amorphous In-Ga-Zn-O (In:Ga:Zn = 4:2:3), O atom (bonded to 2 In and 1 Zn; 3.05 Å from the defect) at an O vacancy (charge 0; the missing O was bonded to 2 In and 2 Zn; nearest metals In at 2.1 Å, Zn at 2.1 Å, Zn at 2.6 Å, In at 3.2 Å and In at 3.5 Å)
functional: r2SCAN
remark: not checked against measurements; a learned potential made the glass; it may ionize in a larger cell; includes a lasting rearrangement of the glass; with the core hole its sign may differ
initial-state O 1s binding-energy shift (relative to its element's mean in the defect-free film): -0.12 eV
initial-state O 1s binding-energy shift (relative to the same atom without the defect): 0.25 eV

decomposition of surface-bound Al(CH3)2 to surface-bound Al(CH3) and CH3 on aluminum-terminated Al3Ta(110)
functional: rev-vdW-DF2
remark: this method missed its lab check; no saddle was found on the path; the top lies below the separated reactants or products
energy of the proposed path's top above the adsorbed reactant: 0.11 eV